Computed values

NbMo2S5Se (space group Cm), sheet, 1 layer; rev-vdW-DF2; average DOS within approximately ±0.2 eV of the Fermi level: 0.387 states/eV per atom
Au5Ag6Cu (space group Immm), (001) surface, 18.1 Å film; rev-vdW-DF2; average DOS within approximately ±0.2 eV of the Fermi level: 0.283 states/eV per atom
LaRh2NiGa4 (space group R-3m); r²SCAN+rVV10; average DOS within approximately ±0.2 eV of the Fermi level: 0.438 states/eV per atom
Pt3 V1 Zn2, (110)-cut slab, ~8 Å slab cut parallel to {110} of the tetragonal parent structure, with Au occupying the outermost Pt sites; GGA-PBEsol; average DOS within approximately ±0.2 eV of the Fermi level: 0.669 states/eV per atom; spin polarization around the Fermi energy: 6.68 %; largest single-site spin moment (m$_{max}$): 1.422 Bohr magnetons
face-centered cubic Zr, (110)-oriented surface, 7.9 Å thick; PBEsol+SOC; average DOS within approximately ±0.2 eV of the Fermi level: 1.522 states/eV per atom
Mo1 Ru2 (space group #12); GGA-PBEsol; average DOS within approximately ±0.2 eV of the Fermi level: 0.830 states/eV per atom
H2 Pd1 Zr2 (space group #139), (100)-oriented surface, 9.5 Å thick; r²SCAN; average DOS within approximately ±0.2 eV of the Fermi level: 0.678 states/eV per atom
O3-NaTiS$_2$ (space group #166); BEEF-vdW; average DOS within approximately ±0.2 eV of the Fermi level: 0.721 states/eV per atom; avg. Fermi velocity v$_F$: 2.724 10⁵ m/s